Simulation summary

compound; space group; case; functional; remark; result
RuCl₂(CO)₃* + B* → RuCl(CO)₃* + BCl* on Ru(0001); -; -; RPBE//rev-vdW-DF2; this method puts whole depositions too far uphill; reaction energy with each species adsorbed separately -0.63 eV
isolated neutral Zn–Os atom pair; -; for the lowest-energy unrestricted determinant found; scalar-relativistic r²SCAN; -; "excess of α over β electrons at an interatomic distance of 0.8 Å 0.00; excess of α over β electrons at an interatomic distance of 0.9 Å 0.00; excess of α over β electrons at an interatomic distance of 1 Å 0.00; excess of α over β electrons at an interatomic distance of 1.1 Å 0.00; excess of α over β electrons at an interatomic distance of 1.2 Å 0.00; excess of α over β electrons at an interatomic distance of 1.3 Å 0.00"
Ni1 Si1; Pnma; suspended (010)-oriented film, 1.17 nm in thickness,, 7-atomic-layer slab, ordered F adsorption on the top side at 3.5 × 10¹⁴ atoms/cm², conduction along [100] at 300 K, site-projected within atomic spheres; DFT (r2SCAN); -; "G_ads/G_total (ballistic, adsorbed F) 0.4 %; layer-resolved ballistic conductance fraction (layer 1 from the top, mixed Ni–Si plane) 16.1 %; layer-resolved ballistic conductance fraction (layer 2 from the top, mixed Ni–Si plane) 12.9 %; layer-resolved ballistic conductance fraction (layer 3 from the top, mixed Ni–Si plane) 12.7 %; layer-resolved ballistic conductance fraction (layer 4 from the top, mixed Ni–Si plane) 12.8 %; layer-resolved ballistic conductance fraction (layer 5 from the top, mixed Ni–Si plane) 12.7 %"
ordered Hf₀.₅Zr₀.₅O₂; P1̄; Ge atom occupying a Zr lattice site, alloy with an ordered atomic arrangement; DD-RSH-CAM; "the carriers may be the host's own; a charge may not be stable"; "(2+/0) thermodynamic transition level above the valence band edge 1.68 eV; (2+/0) thermodynamic transition level below the conduction band edge 4.84 eV"
gaseous YCl3(C2H4)⁺; -; doublet, in loosely held pieces, cation of: trichloro(ethylene)yttrium; ωB97X-D3(BJ); DFT may falsely share the charge between the ion's pieces; "d_min(Y–Cl) 2.386 Å; d_min(Y–C) 3.779 Å"
bare β-Si3N4(0001); -; "band of the C-H stretch of CH3 bonded to C (mixed with the C-H stretch of CH2 bonded to C and N; the 2nd highest in wavenumber of 3 such; one mode per cell) at the reacting site after the step Hf(NEtMe)4 → Hf(NEtMe)3* + NEtMe*, 1.5 nm² cell"; DFT-PBEsol; the product may have lower forms; mean bond length ⟨r⟩ of the stretching bonds 1.115 Å
the gas-phase dissociation SnCl3(OSiMe3)⁻ → SnCl3 + OSiMe3⁻; -; -; ωB97M-V//ωB97X-D3(BJ); not checked against measurements; energy change on dissociation at 0 K 3.27 eV
wurtzite GaN; P63mc; Al on Ga's site next to a vacancy of Ga, charge -1, spin 1, about C1 symmetry, nucleus: N with 3 Ga at 1.86 to 1.87 Å, 3.47 Å from the atom with the most spin; r²SCAN on HSE06 geometries; in a test radical the isotropic part was over 25% off the all-electron value; "isotropic hyperfine parameter A_iso of ¹⁴N 6.46 MHz; ¹⁴N anisotropic hyperfine constant b (A∥ = a + 2b) 2.83 MHz"